Calculated properties

| Compound | Space group | Case | Method | Remark | Result |
|---|---|---|---|---|---|
| InP | F-43m | recoiling P atom, bonded to 4 In, 144-atom cell at 0 K, kicked along [0.75 0.4 1], 54° from pointing at a bonded neighbour, on a line that passes 1.4 Å from the P atom 3.9 Å ahead | r2SCAN molecular dynamics | may be off, as a trajectory didn't conserve energy well | peak kinetic energy of the most energetic secondary recoil for a primary recoil of 10.9 eV 0.6 eV |
| carborundum (SiC) | P63mc | C primary knock-on atom (PKA), 4H polytype, on one of the polytype's inequivalent sites, bonded to 4 Si, 192-atom cell at 0 K, kicked along [-1 0.52 0.48 0.73], 45° from pointing at a bonded neighbour, on a line that passes 0.9 Å from the Si atom 4.3 Å ahead | r2SCAN molecular dynamics | - | peak kinetic energy of the most energetic secondary recoil for a primary recoil of 29.7 eV 2.8 eV |